formula  symmetry  functional  volume [Å³/atom]
In₂Cu  No. 225  LDA  19.7
Ni₅PdTe₃Se₅  No. 8  GGA-PBEsol  19.0